Computed values

formula, case, method, remark, "log10 of the rate in s⁻¹ at which a free site reacts over the barrier with the gas at 1 Torr, 150 °C", "log10 of the rate in s⁻¹ at which a free site reacts over the barrier with the gas at 1 Torr, 250 °C", "log10 of the rate in s⁻¹ at which a free site reacts over the barrier with the gas at 1 Torr, 350 °C", log10 of the kinetic constant in s⁻¹ for the adsorbed molecule passing over the barrier at 150 °C, log10 of the kinetic constant in s⁻¹ for the adsorbed molecule passing over the barrier at 250 °C, log10 of the kinetic constant in s⁻¹ for the adsorbed molecule passing over the barrier at 350 °C
alpha-cristobalite SiO₂ (101) surface bearing 4.9 F per square nanometre, "ligand transfer F* + SiCl4 → Cl* + SiFCl3, which hands Cl to a top Si atom (originally bonded to 3 O and 1 F), surface unit cell of 1.63 nm²", transition-state theory on rev-vdW-DF2//r2SCAN+rVV10, r2SCAN+rVV10 missed its lab check on barriers, -20.4, -16.3, -13.5, -12.4, -7.8, -4.7